DFT results

DFT-r2SCAN predicts that ZrPt2Cu in P4/mmm has a computed band-gap energy of 0.0 eV.